Computed values

compound & symmetry & system & functional & remark & result \\
\hline
Mg/Zr co-substituted wurtzite AlN with cation-site fractions of 16.7% Mg and 16.7% Zr & - & (0001) layer under equibiaxial strain of +1%, one Al$_{32}$Mg$_8$Zr$_8$N$_{48}$ special quasi-random cell, domain-wall-free polarity inversion through the h-BN-like layered structure & r2SCAN & the same calculation in r2SCAN+rVV10 missed its lab check; real films switch at far lower fields & intrinsic E$_c$ from the steepest slope of the path (forward) 20.6 MV/cm; E$_c$,int from the path's maximum slope, backward direction 20.0 MV/cm \\
Si$_2$Cl$_6$ adsorbate on θ-TaN(0001) with 100% NH occupancy of the next N layer sites & - & molecular adsorption, coverage 1.12 nm⁻² & r2SCAN+rVV10 & not checked against measurements; an idealized termination & binding energy to the surface (negative if bound) -0.55 eV \\
a-InGaZnO (In:Ga:Zn = 1:1:4) & - & O atom (bonded to 1 In, 1 Ga and 1 Zn; 2.76 Å from the defect) at interstitial H (charge +1; as a hydroxyl; nearest metals Zn at 2.4 Å, Ga at 2.4 Å, Zn at 2.6 Å, In at 2.7 Å and Ga at 3.3 Å) & r2SCAN & not checked against measurements; a learned potential made the glass; includes a lasting rearrangement of the glass; without the cell's charged background, about 0.2 eV higher per unit of positive charge; with the core hole its sign may differ & initial-state O 1s core-level binding energy shift relative to the O average in the defect-free film 0.40 eV; initial-state contribution to the O 1s binding energy shift, referenced to the same atom with no defect present 0.06 eV \\
CH3 adsorbed on Si-terminated PtSi(011) (axes b < a < c) precovered with 3.8 CH3 per nm² & - & 1.58 nm² cell & RPBE//rev-vdW-DF2 & the same calculation in rev-vdW-DF2 missed its lab check on clean surfaces & ΔE$_{ads}$ (negative for stable adsorption) -2.50 eV; adsorption energy relative to that on the clean surface (positive = destabilized) 0.15 eV \\
the reaction CHCN* → CH* + CN* on Hf/N-terminated HfN(100) & - & - & rev-vdW-DF2 & not checked against measurements & energy change of the surface reaction, each species adsorbed on its own 1.28 eV \\
zinc-blende GaAs & - & silicon-nitrogen pair ($\mathrm{Si_{As}}$–$\mathrm{N_{As}}$), charge -1, Cs symmetry, local vibrational mode: the 4th highest of 6 & r2SCAN & - & fractional contribution of the defect's silicon atom to the kinetic energy of the mode 0.79; squared amplitude of the normalised mass-weighted eigenvector on a Ga atom 2.37 Å from the defect Si, larger of 2 such values 0.10; fraction of the mode's kinetic energy on a Ga atom 2.37 Å from the defect's Si atom (smaller fraction of 2 such atoms) 0.10; angle of the mode eigenvector to a ⟨110⟩ axis at the defect's silicon atom 0 deg \\
fluorinated wurtzite ZnO(10-10), with 11.9 F per nm² & - & surface Zn atom (bonded to O and 2 F, and to O of the adsorbate; 0.3 Å below the adsorbate-free surface's top heavy atom) beside intact adsorbed hexafluoroacetylacetone (enol), coverage 0.75 per nm² & r2SCAN ΔSCF on r2SCAN+rVV10 geometries & its lab check passed, but had no case like this; the surface is metastable, as it has a lower form; at best metastable, as a reacted form is lower; a bond of the surface opens & E$_B$(Zn 2p3/2) − E$_B$(substrate Zn 2p3/2) 0.68 eV; initial-state part of BE(Zn 2p3/2) − BE(substrate Zn 2p3/2) -0.11 eV; Zn 2p3/2 XPS shift due to final-state effects, measured from the substrate's own peak 0.79 eV \\
tetragonal Al$_2$SbAs & P$\bar{4}$m2 & substitutional rhodium on the aluminum site, ordered phase of the alloy & HSE06 & - & upper limit of the stable charge-state range 1 e; q$_{min}$ (lowest stable charge state) -1 e \\
Ga vacancy-H complex in the near-interface region of coherent Al$_{0.25}$Ga$_{0.75}$N on (0001) GaN & - & 4.2 Å into the Al0.25Ga0.75N from interface 1, the Ga face, (0001), of GaN against Al0.25Ga0.75N & HISS & one site in one model; not checked against measurements & ΔE(passivation) with H$_2$ molecules as the source or sink of atoms, for ε$_F$ at midgap in GaN (negative values exothermic) -2.75 eV \\
β-Si$_3$N$_4$(0001) functionalized with NH$_2$ at 6.0/nm² and NH at 6.0/nm² & - & gain peak (mostly the antisymmetric C-H stretch of CH3 bonded to C) in the infrared difference spectrum (after less before, reacting groups only, field normal to the surface, 20 cm-1 line width) of the step N-H* + Mo(NtBu)2(NMe2)2 → N-Mo(NtBu)2(NMe2)* + HNMe2, cell covering 1.5 square nanometres & r2SCAN+rVV10 & not checked against measurements; the product may have lower forms & infrared intensity per cell of a single line as high as the gain peak 49 km/mol \\
3C-SiC & F-43m & B on C's site next to N on C's site, 3C polytype, charge +1, spin 1/2, about Cs symmetry, nucleus: Si with 4 C at 1.88 to 1.90 Å, 4.76 Å from the atom with the most spin, mean of 2 alike & PBEsol on HSE06 geometries & the isotropic part lacks core polarization & ²⁹Si Fermi contact term -1.96 MHz; ²⁹Si dipolar hyperfine coupling T (A∥ = a$_{iso}$ + 2T) -2.37 MHz \\
aqueous cleavage of the Si-Si bond of SiH-Si at a corner of a ten-atom cage cut from silicon and capped with H, as on a (111) face (a cluster model of silicon) by HF with H3O⁺ & - & 3 extra explicit H2O, [preassociated etchant] = 1 M, direct route, no adduct & ωB97M-V/SMD//B3LYP-D4 & this method missed its lab check; the change with temperature is unreliable & effective activation Gibbs energy at 80 °C (maximum rise above the lowest preceding minimum, reactants included) 163.7 kJ/mol; common logarithm of the transition-state theory (TST) rate per bond per second with 1 molar pre-associated etchant at 80 °C -11.3 \\
gallium zinc oxide (amorphous, 1 Ga per 5 Zn) & - & Zn atom (bonded to 4 O at 1.94 to 2.14 Å), defect-free, melt-quenched sample 6 & LAK on r2SCAN geometries & such values missed their lab check; a learned potential made the glass & zinc-67 quadrupolar coupling C_Q -18.4 MHz \\
TiC(100)-supported Sb_3 cluster (bare support) & - & adsorption only, no surface reaction & PBEsol & the same calculation in r2SCAN+rVV10 missed its lab check & flat-lying to heaped or upright conversion energy 1.49 eV \\
amorphous Ga$_2$O$_3$ (a-Ga$_2$O$_3$) & - & O atom (bonded to 3 Ga; 2.52 Å from the defect) at an O vacancy (charge 0; the missing O was bonded to 3 Ga; nearest metals Ga at 1.6 Å, Ga at 1.8 Å, Ga at 2.1 Å, Ga at 3.1 Å and Ga at 3.3 Å) & HSE06 on r2SCAN geometries & such values missed their lab check; a learned potential made the glass & C_Q (e²qQ/h) of ¹⁷O 6.17 MHz \\
HfZrO$_4$ (hafnium zirconium oxide) & P$\bar{1}$ & substitutional silver on the hafnium site, chemically ordered alloy, growth conditions giving the lowest formation energy, Δμ(Ag) = 0 eV, Δμ(Hf) = -9.21 eV with respect to elemental Ag and Hf & r2SCAN with HSE06 band edges & not checked against measurements & charge-state +1 formation energy (E$_F$ at the VB maximum) 2.97 eV; charge-state 0 formation energy (E$_F$ at the VB maximum) 4.21 eV; charge-state -1 formation energy (E$_F$ at the VB maximum) 5.31 eV; charge-state -2 formation energy (E$_F$ at the VB maximum) 7.54 eV; charge-state -3 formation energy (E$_F$ at the VB maximum) 10.50 eV; formation energy with the Fermi level at midgap 2.17 eV \\
solid Pb(C9H16NS2)2 (C9H16NS2 has SMILES CCN(C(=S)[S-])C1CCCCC1) & - & molecular solid, P$\bar{1}$, 2 f.u. per primitive cell & r2SCAN-D4//rev-vdW-DF2 & the same calculation in rev-vdW-DF2 missed its lab check on differences between like compounds; melting and decomposition are ignored; this method overstates metal-organics' vapor pressures, on average over tenfold & decimal logarithm of the saturated vapour pressure in Pa at 25 °C -11.2; decimal logarithm of the saturated vapour pressure in Pa at 275 °C 2.6; decimal logarithm of the saturated vapour pressure in Pa at 325 °C 4.0; decimal logarithm of the saturated vapour pressure in Pa at 375 °C 5.1; sublimation temperature at 1 Torr vapor pressure 531 K \\
cubic Ni$_3$Si (nickel silicide) & Pm$\bar{3}$m & argon in an interstitial position, another low site, Ar takes a site of Si and pushes that atom out, Ar next to 11 Ni and 2 Si, host Si/Ni displaced off the lattice sites, 0.51 Å from the nearest ideal Si site & r2SCAN+rVV10 on rescaled r2SCAN geometries & not checked against measurements; the lowest interstitial has a host atom off its site, which may take a high barrier to reach; the small cell strains the interstitial, raising its energy & energy above the r2SCAN most stable configuration, Ar neighboured by 11 Ni and 1 Si with one Si atom shifted from its own site to an Ni site and host Ni displaced, ZPE not included 0.08 eV \\
non-crystalline HfSiO$_4$ & - & reaction Hf-O + CH3OH → Hf-OCH3 + H-O of one molecule with one Hf-O bond, local geometry of one 1.98 Å bond selected for an energetically low transition state: target Hf linked to 6 O, outgoing O to 1 Si and 1 Hf at 142° relative to the reacting bond & r2SCAN on r2SCAN+rVV10 geometries & not checked against measurements; a learned potential made the glass; other bonds change too; the search is unsure in glasses with a metal & ΔE(free molecule + empty glass → pre-reaction complex) -0.51 eV \\
overlayer of Al$_2$O$_3$ on (001)-oriented In$_{0.5}$Ga$_{0.5}$As terminated by arsenic atoms & - & As atom (bonded to 1 H at 1.50 Å, 1 Al at 2.45 Å, 1 Ga at 2.52 Å and 1 In at 2.65 Å; bonded to the added H; 1.4 Å into the In0.5Ga0.5As from the interface) at a regular As-As bond with added 2 H (charge 0; 1.2 Å into the In0.5Ga0.5As from the interface) in a stack & PBEsol ΔSCF on HSE06 geometries & atoms' shifts narrowly missed their lab check; one small model of the interface; the alloy is an ordered stand-in; atoms move off their sites & ΔE$_B$(As 3d) relative to the same atom in the defect-free system 0.24 eV; initial-state component of the As 3d CLS vs. the same atom in the defect-free cell -0.06 eV; As 3d chemical shift due to final-state effects, relative to the same atom in the defect-free system 0.30 eV \\
non-crystalline SiOₓ of composition x = 1.75 (Si$_{40}$O$_{70}$ cell) & - & one triplet O2 molecule, most favorable site in one cell, center to nearest glass atom 3.19 Å before insertion, shortest contact after insertion 3.10 Å for O–O & PBE0-D3(BJ) on r2SCAN+rVV10 geometries & not checked against measurements; the glass is a bond-switching model; the search can miss sites where the gas takes an electron or reacts & gas insertion energy E$_{ins}$ (w.r.t. the free gas, negative for binding) -0.25 eV \\
wurtzite AlN & - & substitutional tungsten on the aluminum site, total magnetic moment 3 μB for q = 0 and 4 μB for q = -1 & HSE06 & the spin is unsure; such values missed their lab check & emission FWHM at 0 K for hole capture in charge state -1 0.45 eV \\
C on Si's site near the interface of nitrided SiO2 on the polar faces of 4H-SiC & - & 1.1 Å into the 4H-SiC from interface 2, the C face, (000-1), of 4H-SiC against nitrided SiO2, at a site bonded to 2 C + 2 N, Fermi level at the VBM of 4H-SiC, against graphite and Si & HSE06 & one site in one model; its depth differs with its charge; not checked against measurements & formation energy (q = -4) 17.31 eV \\
α-quartz SiO$_2$ & P3$_2$21 & zirconium-gallium pair ($\mathrm{Zr_{Si}}$–$\mathrm{Ga_{Si}}$), spin-polarized, total moment 2 μB at charge state +1 and 1 μB at charge state 0, not the lowest-energy structure but a metastable one at charge state 0 & HSE06 & it has rearranged away from the named sites; the same atoms are lower as another defect; such energies were too low in their lab check & photon energy of vertical emission on electron capture at charge +1, if radiative 4.59 eV; vertical excitation energy from the VBM to the defect level, initial charge state +1 3.23 eV \\